- BaSr2Mg2As4 (space group C2/m): DFT-LDA (remark: doubtful: it includes the strain energy of another functional's geometry) energy of mixing from Ba3Mg2As4 and Sr3Mg2As4 in the C2/m structure 20.95 meV/atom